1. gaseous Rh(acac)(cod), name: (acetylacetonato)(1,5-cyclooctadiene)rhodium: binary-encounter-Bethe (BEB) theory on Hartree-Fock orbitals with an ωB97M-V threshold (remark: not checked against measurements) total electron impact ionisation cross-section at 8 eV 0.153 Å²
2. vitreous WO3, one H2 molecule: rev-vdW-DF2 on r2SCAN+rVV10 geometries (remark: not checked against measurements; a learned potential made the glass; its cells are open ones, with large voids; in some cells a structure isn't fully relaxed) insertion energy at the most favorable site (from the gas phase, negative when bound, median across 3 cells) -0.11 eV
3. V_O with added H near the a-La2O3/a-SiO2 interface, 3.1 Å deep in a-La2O3, measured from interface 1: TASK (remark: one site in one model; a metastable level in HSE06; the passivant doesn't stay bonded at the defect; includes a wider rearrangement of the stack; its depth differs with its charge; the same calculation in HSE06 missed its lab check) +3/+2 trap level above the valence band edge of amorphous La2O3 3.51 eV, +2/+1 trap level above the valence band edge of amorphous La2O3 1.36 eV
4. SiO2 (amorphous, surface OH: 4.1 nm⁻²), band of the Si-O stretch of OH bonded to Si (mixed with the bend of OH bonded to Si; motion of the slab's own bonds; the 2nd highest in wavenumber of 3 such; one mode per cell) at the reacting site after the step O-H* + SiMe3Cl → O-SiMe3* + HCl, 1.5 nm² supercell: GGA-PBEsol (remark: one small patch, and a learned potential made the glass; the product may have lower forms) average length of the bonds undergoing the stretching vibration 1.603 Å
5. corundum (Al2O3), Ge_Al–Mg_Al complex, charge +1, spin 1/2, about C1 symmetry, nucleus: Al with 6 O at 1.79 to 2.22 Å, 2.22 Å from the atom with the most spin: r2SCAN on HSE06 geometries (remark: HSE06, which gave the structure, may spread the hole too far) ²⁷Al C_Q 4.51 MHz, local spin population from Voronoi analysis -0.001 electrons
6. a-Al2O3/a-InGaZnO4 stack, O atom (bonded to 1 Al at 1.77 Å and 2 In at 2.02 to 2.15 Å; 3.1 Å from the defect's centre; 2.0 Å into the amorphous InGaZnO4 from the interface) at an O vacancy with added S (charge 0; 1.6 Å into the amorphous InGaZnO4 from the interface) in a stack: HSE06 ΔSCF (remark: atoms' shifts narrowly missed their lab check; one small model of the interface) O 1s chemical shift relative to the same atom in the absence of the defect 0.31 eV
7. H2O2 on clean Pd(111), molecular adsorption, coverage 0.95 nm⁻²: vdW-DF2 (remark: at best metastable, as a reacted form is lower in r2SCAN+rVV10) shortest adsorbate–surface O–Pd distance 2.44 Å
8. Ga-Zn-O in the amorphous phase (Ga:Zn at. ratio 1:2), O atom (neighbours Zn at 1.90 Å (which has 4 O), Zn at 1.96 Å (4 O), Zn at 2.03 Å (3 O), Zn at 2.20 Å (4 O); 2.67 Å from the defect) at an O vacancy with one H 2.8 Å away (charge -1; as H on metal; the missing O was bonded to 3 Ga; the metals nearest to the vacant site are Ga at 1.5 Å, Ga at 1.6 Å, Ga at 2.5 Å, Zn at 3.3 Å and Zn at 3.7 Å): LAK on r2SCAN geometries (remark: such values missed their lab check; a learned potential made the glass; metals trap two of the electrons, and in HSE06 such forms are almost never as stable as charge +1; the sign means little, as η is near 1) ¹⁷O quadrupole coupling C_Q (eQV_zz/h) 1.89 MHz, EFG asymmetry parameter η 0.99
9. Hf_Ti-doped TiO2 anatase (I41/amd) at 1.56% Ti-site occupancy (4.6×10^20 cm^-3), neutral dopants on a regular lattice, r2SCAN cell of the dopant-free crystal, SOC off: LAK on r2SCAN geometries (remark: not checked against measurements) valence-band shift ΔE_v relative to the undoped crystal, aligned at the host cores -0.005 eV, valence-band-edge spectral weight after doping 100 %, Hf share of the VB edge 0.1 %, doping-induced conduction band edge shift (aligned at the host cores) 0.013 eV, retained spectral weight at the conduction band minimum (CBM) 99 %, fraction of the conduction band edge state on hafnium 0.2 %
10. In-Zn-O in the amorphous phase (In:Zn at. ratio 2:1), O atom (bonded to 3 In and 1 Zn at 1.97 to 2.27 Å), pristine structure from quench run 4: r2SCAN with semicore states (remark: such values missed their lab check; a learned potential made the glass) ¹⁷O quadrupole coupling C_Q (eQV_zz/h) -2.15 MHz
11. InAs (F-43m) with Mn on 3.12% of the In sites (5.6×10²⁰ cm⁻³), periodic array of neutral dopants, at the undoped r2SCAN+rVV10 lattice, no spin-orbit coupling: LAK on r2SCAN geometries (remark: the same calculation in HSE06 missed its lab check) optical band gap widening of the undoped host with the same number of holes in the rigid-band model 0.353 eV, rigid-band optical mass of the undoped host at the same hole density 0.490 m0, bare plasma frequency ω_p of the pristine host under rigid-band p-type doping to the same carrier density 1.25 eV
12. reaction H2O2* → 2 OH* on Ir(111) precovered with 1.9 (MeCp) per nm², 1.61 nm² surface supercell: harmonic transition-state theory on optB88-vdW//rev-vdW-DF2 (remark: the same calculation in rev-vdW-DF2 missed its lab check on clean surfaces' barriers; any barrier to entering the layer is left out; no saddle was found on the path) log10 γ (reaction probability per gas-phase collision with the surface, no blocking by the layer, 300 °C) 0.0
13. clean Ru(0001) surface, band of the symmetric Ru-C stretch of CH3 bonded to three Ru (one mode per cell) at the reacting site after the step SiMe3* → SiMe2* + Me* (earlier: SiMe3(NMe2) dissociates at its bond to NMe2), 1.0 nm² supercell: r2SCAN+rVV10 (remark: such values missed their lab check in r2SCAN+rVV10; the product may have lower forms) harmonic normal-mode frequency 400 cm^-1
14. P(ads) on the (Si,Ti)-terminated (210) face of TiSi, axes b < c < a, 1.0 P atoms/nm², most stable site: r2SCAN+rVV10 on rescaled rev-vdW-DF2 geometries (remark: the same calculation in rev-vdW-DF2 missed its lab check on pure metals) energy change on dissociating gaseous PH3 into one P adatom and 3/2 H2(g) (negative if energy is released) -0.99 eV
15. hexagonal La2O3 [P-3m1], N_O–Sr_La complex, charge +3, spin 1/2, on the O site with 4 La at a mean 2.39 Å, about C1 symmetry, nucleus: O with 6 La at 2.60 to 2.80 Å, 3.23 Å from the atom with the most spin: DD-PBE0 on HSE06 geometries ¹⁷O A_iso -1.55 MHz, anisotropic ¹⁷O hyperfine coupling constant b (A∥ = a + 2b) -1.58 MHz, local spin population from Voronoi analysis 0.010 electrons
16. O_i defect in amorphous In-Zn oxide, cation ratio In:Zn = 5:1, where at net charge 0 the defect is a peroxide dumbbell, its two O ends bound to In at 2.19/2.20/2.64 Å and 2.13/2.29 Å respectively: HSE (remark: a learned potential made the glass; not checked against measurements, and a related check on crystals missed; a single hole may be bound too weakly; one site in one model; a lower form of another sort isn't counted) (−1/−2) charge transition level below the CBM 0.96 eV, (−1/−2) charge transition level above the VBM 0.95 eV
17. amorphous multicomponent oxide with In, Ga and Zn cations in a mole ratio of 1:3:2, In atom (bonded to 6 O at 2.05 to 2.32 Å), pristine structure from quench run 6: r2SCAN with semicore states (remark: such values missed their lab check, which had only other elements; a learned potential made the glass) ¹¹⁵In NQCC (C_Q) 231 MHz
18. Ga-Zn-O in the amorphous phase (Ga:Zn at. ratio 1:1), 36 Zn atoms, pristine structure from quench run 7: r2SCAN with semicore states (remark: such values missed their lab check; a learned potential made the glass) mean absolute ⁶⁷Zn quadrupolar coupling constant C_Q over all sites 22.8 MHz, mean absolute ⁶⁷Zn quadrupolar coupling constant C_Q over the 30 sites coordinated by 4 O atoms 23.8 MHz, mean absolute ⁶⁷Zn quadrupolar coupling constant C_Q over the 6 sites coordinated by 5 O atoms 18.0 MHz
19. SiH3N(CH3)2* → N(CH3)2* + SiH3* over CoSi(100) terminated by Co and Si, Cl precoverage 8.5 nm⁻², 1.17 nm² surface supercell: RPBE//rev-vdW-DF2 (remark: the surface itself rearranges; the layer rearranges into a higher form than its reference, and a lower one may exist; a lower path, on which other bonds change too, may exist; only an estimate, as no saddle converged; the reactant is unbound in this method, so this means little) activation energy from the adsorbed reactant 5.46 eV
20. clean monoclinic HfO2(-111) slab, C atom (bonded to 3 H and C; 2.1 Å above the adsorbate-free surface's top heavy atom; one of 2 alike) of intact adsorbed SiH3(NiPr2), adsorbate coverage of 0.76 per nm²: r2SCAN ΔSCF on r2SCAN+rVV10 geometries (remark: its lab check passed, but had no case like this; at best metastable, as a reacted form is lower) binding energy E_b of the carbon 1s level with respect to the vacuum level of the surface without adsorbates (calibrated to one measured line) 289.97 eV
21. Si(100)-(2×1), with one Br on each dimer atom, etch step (*Si)2(*SiBr)SiBr + H2O(g) → (*Si)2(*SiBr)Si(OH) + HBr(g) (H2O replacing Br), 1.18 nm² cell: r2SCAN+rVV10 (remark: the saddle covers only a later part of the step; the saddle may be that of another motion) dipole change Δμ per cell along the outward surface normal (TS minus starting surface) 0.00 e Å, Hirshfeld atomic charge q(Si) of the reacting atom at the TS 0.16 e, Hirshfeld atomic charge q(Br) of the reacting atom at the TS -0.13 e, Hirshfeld atomic charge q(O) of the reacting atom at the TS -0.24 e, Hirshfeld atomic charge q(H) of the reacting atom at the TS 0.04 e
22. protonolysis reaction Mo(CH3O)Cl4(g) + CH3OH(g) → Mo(CH3O)2Cl3(g) + HCl(g): transition-state theory with Eckart tunneling on ωB97M-V//ωB97X-D3(BJ) (remark: this method missed its lab check on rates; overstated, as the saddle lies below the reactants) base-10 logarithm of the limiting high-pressure rate constant k_∞ in cm³ molecule⁻¹ s⁻¹ at 100 °C -13.7, base-10 logarithm of the limiting high-pressure rate constant k_∞ in cm³ molecule⁻¹ s⁻¹ at 200 °C -14.0, base-10 logarithm of the limiting high-pressure rate constant k_∞ in cm³ molecule⁻¹ s⁻¹ at 300 °C -14.1, base-10 logarithm of the limiting high-pressure rate constant k_∞ in cm³ molecule⁻¹ s⁻¹ at 400 °C -14.2
23. Zn_i in amorphous HfO2, E_F halfway between the valence and conduction band edges: r²SCAN (remark: not checked against measurements; a learned potential made the glass) equilibrium charge state 2 e
24. fluorine substituting for oxygen in amorphous indium gallium zinc oxide (In:Ga:Zn = 2:3:1), O site, original bond lengths Ga–O 1.91 Å, Zn–O 1.95 and 1.98 Å, In–O 2.20 Å: HSE06 (relaxed in HSE06) (remark: a learned potential made the glass; not checked against measurements; one site in one model; one of its charges may have a lower form; the ion has left its site, so it's more like an interstitial near a neutral vacancy; a lower form of another sort isn't counted) (+1/−1) charge transition level below the CBM -0.45 eV
25. As_W in free-standing monolayer 2H-WSe2: HSE (remark: a lower bound, as the guest's own compounds aren't counted; not checked against measurements) neutral defect formation energy under W-rich conditions, with μ_As referenced to solid As 4.81 eV, neutral defect formation energy under Se-rich conditions, with μ_As referenced to solid As 2.87 eV
26. amorphous multicomponent oxide with In, Ga and Zn cations in a mole ratio of 5:1:6, Ga atom (bonded to 4 O; 3.71 Å from the defect) at interstitial H (charge -1; as H on metal; nearest metals Zn at 1.6 Å, In at 2.6 Å, Zn at 2.7 Å, Ga at 3.1 Å and Zn at 3.1 Å): LAK on r2SCAN geometries (remark: such values missed their lab check; a learned potential made the glass; usually not the lowest form at this charge; includes a lasting rearrangement of the glass; the sign means little, as η is near 1) ⁷¹Ga QCC (C_Q) 23.6 MHz
27. amorphous In-Ga-Zn oxide (In:Ga:Zn = 3:1:1), O atom (bonded to 2 In and 1 Ga at 1.96 to 2.07 Å), defect-free, quenched sample 5: r2SCAN with semicore states (remark: such values missed their lab check; a learned potential made the glass) ¹⁷O quadrupole coupling C_Q (eQV_zz/h) 4.94 MHz
28. a single Ni adatom on bare InP(110): transition-state theory on PBEsol with r2SCAN+rVV10's prefactor (remark: the same calculation in r2SCAN+rVV10 missed its lab check on barriers; the adatom is metastable, as it's lower once it enters or rearranges the surface; it lies within the top layers, so is no ordinary adatom) per-path rate constant for hopping in the lowest-barrier direction at 25 °C 1500 s⁻¹, per-path rate constant for hopping in the lowest-barrier direction at 100 °C 120000 s⁻¹, per-path rate constant for hopping in the lowest-barrier direction at 250 °C 1.7e+07 s⁻¹, per-path rate constant for hopping in the lowest-barrier direction at 400 °C 2.8e+08 s⁻¹
29. an extra Ar atom in amorphous MoN, in one cell, at the highest saddle of the easiest endless path, with nearby atoms Mo 2.30, N 2.39, N 2.42, Mo 2.50, N 2.51 Å away, without zero-point energy: RPBE on rescaled r2SCAN geometries (remark: not checked against measurements; a saddle's energy may be too low, if the glass itself settled; for H in metallic glasses such barriers are mostly above the measured ones; a learned potential made the glass) apparent activation energy of Ar permeation per atom, gas-phase reference 7.89 eV
30. Si out-diffusion at the Al-terminated θ-CuAl2(001) surface, 1.4 Si nm⁻², emergence from the most stable subsurface site (2.15–5 Å deep) to the most stable surface site: r2SCAN+rVV10 on rescaled rev-vdW-DF2 geometries (remark: not checked against measurements; metastable, as a structure with a displaced host atom lies lower; a lower minimum on the inner side makes the barrier from there higher; the saddle leads to a state with a displaced host atom; not the effective barrier, as the route passes a lower minimum that would trap the atom) E_TS − E_IS without zero-point energy 0.12 eV
31. monoclinic (P21/c) Hf0.25Zr0.75O2 with Gd on 6.25% of the cation sites and compensating vacancies on 1.56% of the O sites, stress-free, one quasi-random Zr23Hf7Gd2O63 cell: r2SCAN+rVV10 ECN(O) 3.4, average bond length l_av of O 2.142 Å
32. rutile TiO2 with 2 Ga for Ti and 1 W for Ti in 16 formula units, lowest arrangement found, stress-free, space group Fmm2, the ideal rutile cell's axes a ≤ b: r2SCAN+rVV10 (remark: not checked against measurements) a-axis length 4.589 Å, b 4.589 Å, c-axis lattice constant 2.953 Å, V/f.u. 31.10 Å^3, maximum deviation of the cell angles from 90° 0.3 degrees